DFT results

crystal & space group & system & method & remark & energy of H2's fragments side by side in r2SCAN [eV] \\
\hline
Zr$_4$AlN$_2$ & Cmcm & (130) surface & DFT-r2SCAN & on (130), next to Al and Zr & -2.14 \\